Calculated properties

Within HSE06 on r2SCAN geometries, Tl-substituted 4H-SiC (P63mc, 6.25% of Si atoms replaced, dopant density 3.0×10²¹ cm⁻³) (dopants: neutral and periodic, site: hexagonal, neighbors: 4 C, lattice: undoped r2SCAN, site symmetry: 3m, SOC: off) (remark: not checked against measurements; another form is close in energy, and other methods may prefer it; the valence band edge is ill-defined) is found to have a calculated lowest minority-spin in-gap impurity band centre, E − E_VBM of 0.10 eV, a calculated bottom of the lowest minority-spin impurity band in the gap, above the valence band edge of -0.38 eV, a calculated top of the lowest minority-spin impurity band in the gap above the valence band edge of 1.42 eV, an occupied fraction of the lowest minority-spin defect band inside the band gap of 89 %, a localisation on the Tl atom of the lowest minority-spin in-gap impurity band of 19 % and a contribution from atoms neighbouring the Tl impurity to the lowest-lying minority-spin defect band in the gap of 39 %.
Within HSE06 on r2SCAN geometries, Zn-substituted 4H-SiC (P63mc, 6.25% of Si atoms replaced, dopant density 3.0×10²¹ cm⁻³) (dopants: neutral and periodic, site: hexagonal, neighbors: 4 C, lattice: undoped r2SCAN, site symmetry: 3m, SOC: off) (remark: not checked against measurements; another form is close in energy, and other methods may prefer it; its carriers are neither clearly free nor bound; the valence band edge is ill-defined) is found to have a calculated lowest minority-spin in-gap impurity band centre, E − E_VBM of 0.15 eV, a calculated bottom of the lowest minority-spin impurity band in the gap, above the valence band edge of -0.15 eV, a calculated top of the lowest minority-spin impurity band in the gap above the valence band edge of 1.13 eV, an occupied fraction of the lowest minority-spin defect band inside the band gap of 82 %, a localisation on the Zn atom of the lowest minority-spin in-gap impurity band of 17 % and a contribution from atoms neighbouring the Zn impurity to the lowest-lying minority-spin defect band in the gap of 45 %.
Cd-substituted 3C-SiC (F-43m, 1.56% of the Si sublattice, dopant concentration 7.6×10²⁰ cm⁻³) (neutral dopants on a regular lattice, r2SCAN cell of the dopant-free crystal, SOC off) was studied in r²SCAN (remark: not checked against measurements; the valence band edge is ill-defined), where its calculated lowest minority-spin in-gap impurity band centre, E − E_VBM equals 0.36 eV, its calculated bottom of the lowest minority-spin impurity band in the gap, above the valence band edge equals 0.19 eV, its calculated top of the lowest minority-spin impurity band in the gap above the valence band edge equals 0.82 eV, its occupied fraction of the lowest minority-spin defect band inside the band gap equals 91 %, its localisation on the Cd atom of the lowest minority-spin in-gap impurity band equals 20 % and its contribution from atoms neighbouring the Cd impurity to the lowest-lying minority-spin defect band in the gap equals 41 %.
3C-SiC (F-43m) with Be on 3.12% of the C sites (1.5×10²¹ cm⁻³) (periodic array of neutral dopants, at the undoped r2SCAN lattice, site symmetry -42m, no spin-orbit coupling) was studied in r²SCAN (remark: not checked against measurements; another form is close in energy, and other methods may prefer it; the valence band edge is ill-defined), where its calculated lowest minority-spin in-gap impurity band centre, E − E_VBM equals 0.79 eV, its calculated bottom of the lowest minority-spin impurity band in the gap, above the valence band edge equals 0.52 eV, its calculated top of the lowest minority-spin impurity band in the gap above the valence band edge equals 1.06 eV, its occupied fraction of the lowest minority-spin defect band inside the band gap equals 100 %, its localisation on the Be atom of the lowest minority-spin in-gap impurity band equals 25 % and its contribution from atoms neighbouring the Be impurity to the lowest-lying minority-spin defect band in the gap equals 28 %.
Within TASK on r2SCAN geometries, Zn-substituted 4H-SiC (P63mc, 2.78% of C atoms replaced, dopant density 1.3×10²¹ cm⁻³) (dopants: neutral and periodic, site: hexagonal, neighbors: 4 Si, lattice: undoped r2SCAN, site symmetry: 3m, SOC: off) (remark: not checked against measurements; another form is close in energy, and other methods may prefer it) is found to have a calculated lowest minority-spin in-gap impurity band centre, E − E_VBM of 1.38 eV, a calculated bottom of the lowest minority-spin impurity band in the gap, above the valence band edge of 1.26 eV, a calculated top of the lowest minority-spin impurity band in the gap above the valence band edge of 1.46 eV, an occupied fraction of the lowest minority-spin defect band inside the band gap of 100 %, a localisation on the Zn atom of the lowest minority-spin in-gap impurity band of 30 % and a contribution from atoms neighbouring the Zn impurity to the lowest-lying minority-spin defect band in the gap of 30 %.
P63mc 4H-SiC with 1.56% substitution of C by Be (7.6×10²⁰ cm⁻³) (neutral dopant in a periodic supercell, quasi-cubic site with 4 Si neighbors, undoped r2SCAN lattice parameters, 3m site symmetry, without SOC) was studied in LAK on r2SCAN geometries (remark: not checked against measurements; another form is close in energy, and other methods may prefer it; the valence band edge is ill-defined), where its calculated lowest minority-spin in-gap impurity band centre, E − E_VBM equals 0.84 eV, its calculated bottom of the lowest minority-spin impurity band in the gap, above the valence band edge equals 0.73 eV, its calculated top of the lowest minority-spin impurity band in the gap above the valence band edge equals 0.97 eV, its occupied fraction of the lowest minority-spin defect band inside the band gap equals 100 %, its localisation on the Be atom of the lowest minority-spin in-gap impurity band equals 28 % and its contribution from atoms neighbouring the Be impurity to the lowest-lying minority-spin defect band in the gap equals 30 %.